DFT results

1. H at the Σ11 (113)[1-10] symmetric tilt grain boundary of fcc Ir, solute concentration at the boundary of 1 atom/0.86 nm²: RPBE (remark: the same calculation in r2SCAN missed its lab check) segregation energy from an interstitial site in bulk Ir (negative if bound) (most stable site) -0.39 eV
2. B at the Ir(111)/3C-SiC(111) coincidence interface with Si-terminated SiC, Γ = 1/0.77 atoms/nm², 4:3 interface supercell, twisted by 30°, SiC lattice strained 1.9% and 1.9%: DFT (PBEsol) (remark: not checked against measurements; an idealized interface, with no sites tried inside the SiC) segregation energy from an interstitial site in bulk Ir (negative if bound) (most stable site) -1.29 eV